Computed values

crystal; case; functional; remark; result
gaseous MnCl(CO)4; name: tetracarbonylchloromanganese; binary-encounter-Bethe (BEB) theory on G0W0 levels//ωB97X-D3(BJ); not checked against measurements; "k_ion (Maxwellian electrons, kBT = 2 eV) 4.2e-16 m³/s; k_ion (Maxwellian electrons, kBT = 3 eV) 3.2e-15 m³/s; k_ion (Maxwellian electrons, kBT = 5 eV) 2.1e-14 m³/s; k_ion (Maxwellian electrons, kBT = 10 eV) 1.1e-13 m³/s"
gaseous IrMe3; name: trimethyliridium; binary-encounter-Bethe (BEB) theory on G0W0 levels//ωB97X-D3(BJ); not checked against measurements; "k_ion (Maxwellian electrons, kBT = 2 eV) 1.2e-15 m³/s; k_ion (Maxwellian electrons, kBT = 3 eV) 7e-15 m³/s; k_ion (Maxwellian electrons, kBT = 5 eV) 3.5e-14 m³/s; k_ion (Maxwellian electrons, kBT = 10 eV) 1.5e-13 m³/s"
gaseous Hf(NiPr2)(OMe)3; name: (diisopropylamido)trimethoxohafnium; binary-encounter-Bethe (BEB) theory on Hartree-Fock orbitals with an ωB97M-V threshold; not checked against measurements; "k_ion (Maxwellian electrons, kBT = 2 eV) 8.7e-16 m³/s; k_ion (Maxwellian electrons, kBT = 3 eV) 6.1e-15 m³/s; k_ion (Maxwellian electrons, kBT = 5 eV) 4e-14 m³/s; k_ion (Maxwellian electrons, kBT = 10 eV) 2.2e-13 m³/s"
gaseous TaCl5(py); name: pentachloro(pyridine)tantalum; binary-encounter-Bethe (BEB) theory on G0W0 levels//ωB97X-D3(BJ); not checked against measurements; "k_ion (Maxwellian electrons, kBT = 2 eV) 7.6e-16 m³/s; k_ion (Maxwellian electrons, kBT = 3 eV) 6.9e-15 m³/s; k_ion (Maxwellian electrons, kBT = 5 eV) 4.8e-14 m³/s; k_ion (Maxwellian electrons, kBT = 10 eV) 2.5e-13 m³/s"
gaseous GeH3Et; name: ethylgermane; binary-encounter-Bethe (BEB) theory on G0W0 levels//ωB97X-D3(BJ); not checked against measurements; "k_ion (Maxwellian electrons, kBT = 2 eV) 2.1e-16 m³/s; k_ion (Maxwellian electrons, kBT = 3 eV) 2e-15 m³/s; k_ion (Maxwellian electrons, kBT = 5 eV) 1.4e-14 m³/s; k_ion (Maxwellian electrons, kBT = 10 eV) 7.8e-14 m³/s"
gaseous CH2=CF; name: 1-fluorovinyl radical; binary-encounter-Bethe (BEB) theory on G0W0 levels//ωB97X-D3(BJ); not checked against measurements; "k_ion (Maxwellian electrons, kBT = 2 eV) 9.1e-17 m³/s; k_ion (Maxwellian electrons, kBT = 3 eV) 8e-16 m³/s; k_ion (Maxwellian electrons, kBT = 5 eV) 5.6e-15 m³/s; k_ion (Maxwellian electrons, kBT = 10 eV) 3.2e-14 m³/s"
gaseous IrBr3; name: iridium tribromide; binary-encounter-Bethe (BEB) theory on G0W0 levels//ωB97X-D3(BJ); not checked against measurements; "k_ion (Maxwellian electrons, kBT = 2 eV) 7.2e-16 m³/s; k_ion (Maxwellian electrons, kBT = 3 eV) 5.6e-15 m³/s; k_ion (Maxwellian electrons, kBT = 5 eV) 3.3e-14 m³/s; k_ion (Maxwellian electrons, kBT = 10 eV) 1.6e-13 m³/s"
gaseous Hf(NH2); name: amidohafnium; binary-encounter-Bethe (BEB) theory on Hartree-Fock orbitals with an ωB97M-V threshold; "not checked against measurements; its ionization threshold is unsure"; "k_ion (Maxwellian electrons, kBT = 2 eV) 2.8e-15 m³/s; k_ion (Maxwellian electrons, kBT = 3 eV) 1.1e-14 m³/s; k_ion (Maxwellian electrons, kBT = 5 eV) 3.8e-14 m³/s"
gaseous VBr2; name: vanadium dibromide; binary-encounter-Bethe (BEB) theory on G0W0 levels//ωB97X-D3(BJ); not checked against measurements; "k_ion (Maxwellian electrons, kBT = 2 eV) 4.2e-16 m³/s; k_ion (Maxwellian electrons, kBT = 3 eV) 3.4e-15 m³/s; k_ion (Maxwellian electrons, kBT = 5 eV) 2.1e-14 m³/s; k_ion (Maxwellian electrons, kBT = 10 eV) 9.9e-14 m³/s"
gaseous Ru(OMe)3; name: trimethoxoruthenium; binary-encounter-Bethe (BEB) theory on G0W0 levels//ωB97X-D3(BJ); not checked against measurements; "k_ion (Maxwellian electrons, kBT = 2 eV) 8e-16 m³/s; k_ion (Maxwellian electrons, kBT = 3 eV) 5.4e-15 m³/s; k_ion (Maxwellian electrons, kBT = 5 eV) 3.1e-14 m³/s; k_ion (Maxwellian electrons, kBT = 10 eV) 1.5e-13 m³/s"
gaseous InF2; name: indium difluoride; binary-encounter-Bethe (BEB) theory on G0W0 levels//ωB97X-D3(BJ); not checked against measurements; "k_ion (Maxwellian electrons, kBT = 2 eV) 7.5e-17 m³/s; k_ion (Maxwellian electrons, kBT = 3 eV) 7.4e-16 m³/s; k_ion (Maxwellian electrons, kBT = 5 eV) 5.7e-15 m³/s; k_ion (Maxwellian electrons, kBT = 10 eV) 3.4e-14 m³/s"
gaseous Hf(MeCp)(NMe2); name: (dimethylamido)(methylcyclopentadienyl)hafnium; binary-encounter-Bethe (BEB) theory on G0W0 levels//ωB97X-D3(BJ); "not checked against measurements; a ground state's spin is unsure; spin-contaminated"; "k_ion (Maxwellian electrons, kBT = 2 eV) 3.8e-15 m³/s; k_ion (Maxwellian electrons, kBT = 3 eV) 1.6e-14 m³/s; k_ion (Maxwellian electrons, kBT = 5 eV) 6.8e-14 m³/s; k_ion (Maxwellian electrons, kBT = 10 eV) 2.6e-13 m³/s"
gaseous AlMe(NEt2); name: (diethylamido)(methyl)aluminium; binary-encounter-Bethe (BEB) theory on G0W0 levels//ωB97X-D3(BJ); not checked against measurements; "k_ion (Maxwellian electrons, kBT = 2 eV) 1e-15 m³/s; k_ion (Maxwellian electrons, kBT = 3 eV) 6.2e-15 m³/s; k_ion (Maxwellian electrons, kBT = 5 eV) 3.4e-14 m³/s; k_ion (Maxwellian electrons, kBT = 10 eV) 1.6e-13 m³/s"